DFT results

| compound | symmetry | system | functional | remark | result |
|---|---|---|---|---|---|
| Ba5Mg(110) surface | P4/mmm | film 6.1 angstroms in thickness | GGA-PBEsol | doubtful | near-Fermi-level density of states (DOS, window half-width ≈ 0.2 eV) 1.500 states/eV per atom |
| PbMnBr4 | P2/m | two-dimensional (2D) nanosheet, 1-layer slab | r2SCAN+rVV10 | - | net magnetization 0.83 Bohr magnetons per atom |
| Ti2Cu3Al3 | Pmmm | Sn-on-Al substitution (Sn_Al) (site 2 of 3), on 1 of 12 sublattice sites | r²SCAN | - | a-axis length 3.863 Å; b-axis lattice constant 3.910 Å; c-axis lattice parameter 7.581 Å; average distance from the impurity site to the 12 nearest atoms 2.788 Å; relative change in volume per atom 1.458 % |
| Zr4FeAg | - | (110)-oriented film, ≈9 Å thick, Zr → Ti substitution at the outermost Zr sites | GGA-PBEsol | - | near-Fermi-level density of states (DOS, window half-width ≈ 0.2 eV) 1.114 states/eV per atom |
| YCu4Al2(101) surface | I4/mmm | film 7.9 angstroms in thickness | LDA | doubtful | near-Fermi-level density of states (DOS, window half-width ≈ 0.2 eV) 0.367 states/eV per atom |
| FrAgS(100) surface | Cmcm | film 10.7 angstroms in thickness | HSE12 | - | computed energy band gap 2.92 eV |
| Li2PbGeS3Se | Cm | (010) surface, 13.8 Å film | HSE | - | IP 5.64 eV |
| LaAg3Zn2(10-10) surface | P63/mmc | film 11.8 angstroms in thickness | PET-OMAD-S (machine-learned potential) | - | E_surf 0.94 J m⁻² |